{"formula": "Au2CoF12Fe", "sg": "P-1, no. 2", "xc": "HSE06", "remark": "doubtful: it includes the strain energy of another functional's geometry", "energy of mixing from AuCoF6 and AuFeF6 in the P-1 structure [meV/atom]": -0.169}
{"formula": "HfSb", "sg": "P213, no. 198", "case": "Nb_{Hf} center, 1 in 16", "xc": "PBEsol", "density of states within about 0.4 eV of the Fermi level [states/eV per atom]": 0.407}
{"formula": "CLiO2", "sg": "P21/c, no. 14", "case": "B_{C} center, 1 in 8", "xc": "HSE06", "calculated gap between filled and empty levels [eV]": 2.394, "net spin moment of the cell [μB]": 1, "largest spin moment on one atom [μB]": 0.208}
{"formula": "SC16 gallium monoarsenide", "case": "Mo_{Ga} center, 1 in 16", "xc": "r2SCANh", "remark": "doubtful: the moment doesn't fit the electron count, so bands are partly filled on this k-mesh", "calculated widest gap near the Fermi level [eV]": 0.492, "calculated gap between filled and empty levels [eV]": 0.000, "net spin moment of the cell [μB]": 2, "largest spin moment on one atom [μB]": 1.965, "experiment": "GaAs (phase not stated): band gap = 1.43 eV (low-temperature grown)"}
{"formula": "AgCu19", "sg": "P-1, no. 2", "xc": "r2SCAN+SOC", "density of states within about 0.4 eV of the Fermi level [states/eV per atom]": 0.282}
{"formula": "CuHf3Zn8", "sg": "Cm, no. 8", "case": "neutral V_{Zn} center (site 2 of 4), 36-atom cell", "xc": "r²SCAN", "mean outward shift of the defect site's first shell of neighbours [Å]": -0.118, "largest shift of a host atom [Å]": 0.147}
{"formula": "Hf3Co", "sg": "Cmcm", "case": "neutral Co vacancy, 24-atom cell", "xc": "HSE06", "density of states within about 0.4 eV of the Fermi level [states/eV per atom]": 0.883}
{"formula": "Cr3V", "sg": "P4/mmm, no. 123", "case": "neutral Vac_{Cr} center (next to 8 Cr), 32-atom cell, Cr-rich", "xc": "rVV10", "remark": "doubtful: it includes the strain energy of another functional's geometry", "formation energy [eV]": 3.63}